Computed values

We ran DFT (LDA) on the S_O defect in Cd2La2PSbO2 in P4mm (1 of 8 replaced) (remark: doubtful: it includes the strain energy of another functional's geometry) and found that its substitution energy is 3.9 eV.
When the (110) surface of Mg2ZrRh in P4mm (4.6 Å film) is calculated with DFT-r2SCAN, the surface energy is 1.2 J/m².
We ran DFT-HSE06 on a neutral S vacancy (3-fold site) in CaSn2S4 in Ama2 (28-atom cell, from the pure elements) and found that its formation energy is 1.2 eV.
We ran PET-OMAD-S (machine-learned potential) on PtPd4Ag2Au2 in Immm and found that its formation energy is 0.0 eV per atom.
We ran DFT-HSE06 on Ag5MgCa in I-4m2 and found that its calculated band gap is 0.0 eV.
We ran DFT-HSE06 on the Ni_Pt defect in PtScRa2O6 in Fm-3m (1 of 4 replaced) (remark: doubtful: it includes the strain energy of another functional's geometry) and found that its substitution energy is 0.2 eV.
We ran DFT-PBEsol on B4PAsBiSb in Pm and found that its volume is 16 Å³ per atom.
We ran WC on Ni3Ti2Si4 (110) in Cmce (slab thickness = 7.0 Å) and found that its work function is 4.5 eV.